First-principles data

a-InGaZnO₄, Zn atom (bonded to 4 O; 3.26 Å from the defect) at an O vacancy holding two H (charge +2; as one H on metal and a hydroxyl; the missing O was bonded to 1 In and 2 Ga; nearest metals Ga at 1.9 Å, Ga at 2.1 Å, In at 2.3 Å, Zn at 2.9 Å and Zn at 3.1 Å) | HSE06 on r2SCAN geometries (remark: such values missed their lab check; a learned potential made the glass; includes a lasting rearrangement of the glass) | nuclear quadrupole coupling constant C_Q of ⁶⁷Zn: 23.7 MHz